Simulation summary

According to optB88-vdW, a B-for-C substitution (next to 6 W) in hexagonal NbW2C3 (space group #187) (1 out of 12) (remark: doubtful: it includes the strain energy of another functional's geometry) has a ΔE_sub of 0.89 eV.
According to hybrid DFT (HSE06), a Pb-for-Al substitution in rhombohedral ScIn2AlN4 (space group #160) (1 out of 4) (remark: doubtful: it includes the strain energy of another functional's geometry) has a ΔE_sub of 6.37 eV.